[HSE06] Sc4Mn4Si3Ge [Pm]: calculated band gap = 0.0 eV
[HSE06] Ag3Al [C2/m], (100) surface, 6.0 Å film: calculated band gap = 0.0 eV
[LDA] Fe5Al2 [R-3m]: calculated band gap = 0.0 eV
[HSE06] NiCu₂Zn₃ [P4/mmm, No. 123]: calculated band gap = 0.0 eV